Compound, System, Method, Remark, "Change in vacuum level on surface modification, aligned to the potential in the slab interior [eV]"
"AlN(10-10) terminated by one OH per top Al and one H per top N, after OH→Br substitution of 6.5 per nm²", 0.93 nm² cell, RPBE//r2SCAN+rVV10, the starting surface has a lower form, 1.33
10.9 S-for-O substitutions per nm² on initially bare anatase TiO2(001), 1.28 nm² cell, RPBE//r2SCAN+rVV10, "a rebuilt layer, which a real surface needn't reach; the starting surface has a lower form", 1.30
"diamond(111), with one H on each top C atom, after adsorbing 4.6 H per nm²", 0.88 nm² cell, HSE06//r2SCAN+rVV10, "a rebuilt layer, which a real surface needn't reach; r2SCAN+rVV10 missed its lab check on level shifts", 0.02
"HCl-adsorbed Si(100) (θ = 5.1 HCl/nm², clean starting surface: p(2×2), buckled dimers)", 1.18 nm² cell, HSE06//r2SCAN+rVV10, "a rebuilt layer, which a real surface needn't reach; r2SCAN+rVV10 missed its lab check on level shifts", 0.40
"β-Si3N4(10-10) (4.5 NH2/nm², 4.5 NH/nm²) after uptake of 4.5 HCl/nm²", 1.32 nm² cell, r2SCAN+rVV10, -, 1.07
"TiO2-terminated tetragonal SrTiO3(001), initially clean, with 2.5 HCl nm⁻² adsorbed", 1.21 nm² cell, RPBE//r2SCAN+rVV10, -, 1.33
initially bare (110) surface of rutile GeO2 after exchanging 1.9 oxygen atoms per square nanometer for 2 fluorine atoms apiece, 1.07 nm² cell, RPBE//r2SCAN+rVV10, sensitive to the slab's thickness, 0.51
"S adsorbed on clean Ge(100)-p(2×2) with tilted dimers, 12.5 atoms/nm²", 1.28 nm² cell, HSE06//r2SCAN+rVV10, "a rebuilt layer, which a real surface needn't reach; r2SCAN+rVV10 missed its lab check on level shifts", 1.23
"GaN(10-10):F,H (one F per top Ga, one H per top N) + 1.0 HF nm⁻²", 0.99 nm² cell, r2SCAN+rVV10, -, 0.07
initially clean α-Al2O3(1-102) slab in which 4.1 oxygen atoms per nm² have each been exchanged for 2 F, 1.22 nm² cell, RPBE//r2SCAN+rVV10, "a rebuilt layer, which a real surface needn't reach", 1.54
previously bare (111) facet of bixbyite-phase Y2O3 on which O atoms at an areal density of 4.6 nm⁻² have each been replaced with 2 Br, 1.94 nm² cell, rev-vdW-DF2//r2SCAN+rVV10, "a rebuilt layer, which a real surface needn't reach", 1.34
"hydroxylated monoclinic ZrO2(001), with 7.5 bridging OH per nm², after replacing 7.5 OH per nm² by Cl", 1.07 nm² cell, RPBE//r2SCAN+rVV10, -, 1.04
"4H-SiC(0001), with one H on each top Si atom, after replacing 6.1 H per nm² by I", 0.98 nm² cell, HSE06//r2SCAN+rVV10, on the hexagonally stacked one of this polytype's two terraces; r2SCAN+rVV10 missed its lab check on level shifts, 0.32
"initially bare rutile SnO2(110), after adsorbing 2.3 HF per nm²", 1.29 nm² cell, RPBE//r2SCAN+rVV10, sensitive to the slab's thickness, 0.17
"fluorinated hexagonal La2O3(0001) with F in a reconstructed form, after substituting 2 F for each of 3.3 O per nm²", 1.20 nm² cell, r2SCAN+rVV10, "a rebuilt layer, which a real surface needn't reach; the slab may be too thin", 0.39
"hydroxylated monoclinic HfO2(001), with 7.6 bridging OH per nm², after replacing 1.9 OH per nm² by Br", 1.05 nm² cell, RPBE//r2SCAN+rVV10, -, 0.44